DFT results

Compound & Theory & Activation barrier relative to the adsorbed reactant [eV] \\
\hline
the reaction AlF2* → AlF* + F* on Al-terminated NiAl(100) & RPBE//rev-vdW-DF2 & 0.36 \\